Computed values

We ran DFT-r2SCAN on an isolated Sc impurity in tungsten and found that its W-site substitutional solution enthalpy of Sc is 0.33 eV, its solution energy of Sc on the W site at saturation is 0.33 eV, its misfit volume of substitutional scandium on the tungsten sublattice is 2.3 Å³ and its binding energy between a vacancy and substitutional scandium on the tungsten site is 0.15 eV.